the reactant complex of the gas-phase abstraction Ru(CH3)Cp(CO)2 + O → Ru(CH2)Cp(CO)2 + OH, triplet by ωB97X-D3(BJ) -> relative entropy at 298 K and 1 bar (vs. separated reactants) -102.4 J/(mol K), Ru–O distance for the extra bond between the two reactants 2.48 Å, order of the additional ruthenium-oxygen bond between the two reacting species from Mayer analysis 0.39, sum of Hirshfeld charges on the atoms of the first reactant 0.20 e, Nα − Nβ on the first reactant fragment 0.51
4H-SiC (P63mc), N on C's site next to O on C's site, 4H polytype, charge -1, C1 symmetry by HSE06 at r2SCAN's lattice -> average distance between the defect O atom and 2 neighboring Si atoms 1.652 Å, average distance between the defect N atom and 3 neighboring Si atoms 1.768 Å
OH-terminated amorphous HfO2 (6.7 OH nm⁻²), band of the Hf-Cl stretch of Cl bonded to Hf (mixed with the antisymmetric Hf-O stretch of OH bonded to two Hf; 2 modes per cell) at the reacting site before the step O-HfCl3* + H2O → O-HfCl2(OH)* + HCl (earlier: HfCl4 binds at O-H and loses Cl as HCl), 1.2 nm² per periodic cell by rev-vdW-DF2 (remark: one small patch, and a learned potential made the glass) -> average length of the stretching bonds 2.358 Å
clean NiSi(010) slab (Miller indices referred to the Pnma cell with b shortest), surface Si atom (bonded to 4 Ni and Si, and to O of the adsorbate; 0.1 Å above the adsorbate-free surface's top heavy atom) beside intact adsorbed HCHO, at a coverage of 0.89/nm² by PBEsol ΔSCF on r2SCAN+rVV10 geometries (remark: its lab check passed, but had no case like this; the thin slab distorts; the surface is metastable, as it has a lower form) -> Si 2p3/2 BE (vs. EF, one-point calibration to experiment) 99.91 eV, silicon 2p3/2 core-electron binding energy shift (ΔCEBE) from the same level in the substrate 0.14 eV
ZrO2:La,Ta (6.25 and 6.25 cat%, respectively) in the monoclinic P21/c phase, polar-phase (001) in-plane lattice, ε∥ = +2%, this phase in its lowest-energy epitaxial orientation, single quasirandom Zr28La2Ta2O64 supercell by DFT (LDA) (remark: not checked against measurements) -> energy referenced to the polar Pca21 film -52.1 meV per formula unit
pristine Ru(0001) slab, band of the C-O stretch of O bonded to C and Ru (one mode per cell) at the reacting site after the step CoCp(CO)2 → Co(C5H5)(CO)* + CO*, 1.0 nm² per periodic cell by r2SCAN+rVV10 (remark: the product may have lower forms) -> average length of the stretching bonds 1.239 Å, Cartesian force constant of the bonded pair projected onto the bond axis 50.2 eV/Å²
stibnite Sb2S3 (Pnma), B on Sb's site, on the 4c site with 6 S neighbours at a mean 2.84 Å by DD-RSH-CAM (remark: a lower state may be missing) -> (2-/0) defect level above the top of the valence band 1.42 eV, (2-/0) defect level below the bottom of the conduction band 0.40 eV
6-layer WSe2 polytype stacked AbA CaC BcB CaC AbA BcB (anion sites in capitals, lettered from the bottom), anion positions in capital letters, lowest atomic plane first by rev-vdW-DF2 with spin-orbit coupling (remark: not checked against measurements) -> layer-projected weight of the conduction band minimum (CBM) on layer 5 from the bottom 8 %, layer-projected weight of the conduction band minimum (CBM) on layer 6 from the bottom 2 %